DFT results

When the gas-phase reaction SiMe2(NMe2)2 → SiMe2(NMe2) + NMe2 is calculated with a collision-limit estimate on ωB97M(2)//PBE0-D3(BJ) (remark: not checked against measurements), the log10 of an upper bound on the high-pressure rate constant in s⁻¹ (200 °C) is -24.5, the log10 of an upper bound on the high-pressure rate constant in s⁻¹ (300 °C) is -16.7 and the log10 of an upper bound on the high-pressure rate constant in s⁻¹ (400 °C) is -11.2.
When the gas-phase reaction MoF4 → MoF3 + F is calculated with a collision-limit estimate on PBE0-D3(BJ) (remark: not checked against measurements), the log10 of an upper bound on the high-pressure rate constant in s⁻¹ (200 °C) is -30.7, the log10 of an upper bound on the high-pressure rate constant in s⁻¹ (300 °C) is -22.4 and the log10 of an upper bound on the high-pressure rate constant in s⁻¹ (400 °C) is -16.5.
When the gas-phase reaction [Y(SiH3)3]2 → 2 Y(SiH3)3 is calculated with a collision-limit estimate on CCSD(T)//PBE0-D3(BJ) (remark: not checked against measurements), the log10 of an upper bound on the high-pressure rate constant in s⁻¹ (200 °C) is -16.6, the log10 of an upper bound on the high-pressure rate constant in s⁻¹ (300 °C) is -9.8 and the log10 of an upper bound on the high-pressure rate constant in s⁻¹ (400 °C) is -5.0.
When the gas-phase reaction InMe2Br → InMe2 + Br is calculated with a collision-limit estimate on ωB97M-V//PBE0-D3(BJ) (remark: not checked against measurements), the log10 of an upper bound on the high-pressure rate constant in s⁻¹ (200 °C) is -23.3, the log10 of an upper bound on the high-pressure rate constant in s⁻¹ (300 °C) is -16.3 and the log10 of an upper bound on the high-pressure rate constant in s⁻¹ (400 °C) is -11.4.
When the gas-phase reaction Zr(OMe)4(NHMe2) → Zr(OMe)4 + HNMe2 is calculated with a collision-limit estimate on ωB97M(2)//PBE0-D3(BJ) (remark: not checked against measurements), the log10 of an upper bound on the high-pressure rate constant in s⁻¹ (200 °C) is 9.7, the log10 of an upper bound on the high-pressure rate constant in s⁻¹ (300 °C) is 11.1 and the log10 of an upper bound on the high-pressure rate constant in s⁻¹ (400 °C) is 12.0.
When the gas-phase reaction Nb(OiPr)5 → Nb(OiPr)4 + OiPr is calculated with a collision-limit estimate on ωB97M(2)//PBE0-D3(BJ) (remark: not checked against measurements), the log10 of an upper bound on the high-pressure rate constant in s⁻¹ (200 °C) is -23.3, the log10 of an upper bound on the high-pressure rate constant in s⁻¹ (300 °C) is -15.5 and the log10 of an upper bound on the high-pressure rate constant in s⁻¹ (400 °C) is -10.1.
We ran a collision-limit estimate on PBE0-D3(BJ) on the gas-phase reaction TiCl4(thf) → TiCl4 + THF (thf: tetrahydrofuran) (remark: not checked against measurements; at the collision or kT/h limit) and found that its log10 of an upper bound on the high-pressure rate constant in s⁻¹ (300 °C) is 13.1.
We ran a collision-limit estimate on PBE0-D3(BJ) on the gas-phase reaction AlHBr2 → AlBr2 + H (remark: not checked against measurements) and found that its log10 of an upper bound on the high-pressure rate constant in s⁻¹ (200 °C) is -19.1, its log10 of an upper bound on the high-pressure rate constant in s⁻¹ (300 °C) is -12.9 and its log10 of an upper bound on the high-pressure rate constant in s⁻¹ (400 °C) is -8.5.
When the gas-phase reaction Mo(EtCp)(CO)2(NO) → Mo(EtCp)(CO)2 + NO is calculated with a collision-limit estimate on PBE0-D3(BJ) (remark: not checked against measurements; a ground state's spin is unsure), the log10 of an upper bound on the high-pressure rate constant in s⁻¹ (200 °C) is -18.1, the log10 of an upper bound on the high-pressure rate constant in s⁻¹ (300 °C) is -11.6 and the log10 of an upper bound on the high-pressure rate constant in s⁻¹ (400 °C) is -7.1.
When the gas-phase reaction Zn(MeCp)2 → Zn(MeCp) + MeCp is calculated with a collision-limit estimate on ωB97M-V//PBE0-D3(BJ) (remark: not checked against measurements), the log10 of an upper bound on the high-pressure rate constant in s⁻¹ (200 °C) is -6.8, the log10 of an upper bound on the high-pressure rate constant in s⁻¹ (300 °C) is -2.1 and the log10 of an upper bound on the high-pressure rate constant in s⁻¹ (400 °C) is 1.2.
When the gas-phase reaction [ScMe3]2 → 2 ScMe3 is calculated with a collision-limit estimate on PBE0-D3(BJ) (remark: not checked against measurements), the log10 of an upper bound on the high-pressure rate constant in s⁻¹ (200 °C) is -2.9, the log10 of an upper bound on the high-pressure rate constant in s⁻¹ (300 °C) is 1.2 and the log10 of an upper bound on the high-pressure rate constant in s⁻¹ (400 °C) is 4.0.
When the gas-phase reaction GaH2I → GaHI + H is calculated with a collision-limit estimate on r2SCAN-D4//PBE0-D3(BJ) (remark: not checked against measurements), the log10 of an upper bound on the high-pressure rate constant in s⁻¹ (200 °C) is -17.2, the log10 of an upper bound on the high-pressure rate constant in s⁻¹ (300 °C) is -11.3 and the log10 of an upper bound on the high-pressure rate constant in s⁻¹ (400 °C) is -7.1.